Task: estimate the r²SCAN+rVV10 result for monoclinic Cd<sub>3</sub>Tl<sub>2</sub>Se<sub>4</sub> in C2/c, No. 15.
Answer: volume per atom 27 Å³/atom

Q: What does PBE give for K2O4SiZn in Pc?
A: The volume per atom is 15 Å³/atom.

Task: estimate the r²SCAN result for triclinic Mn<sub>4</sub>Cr<sub>2</sub>Li<sub>7</sub>P<sub>6</sub> in P1, No. 1.
Answer: volume per atom 15 Å³/atom

Task: estimate the r²SCAN+U result for rhombohedral SnFeSr<sub>2</sub>O<sub>6</sub> in R-3, No. 148.
Answer: volume per atom 12 Å³/atom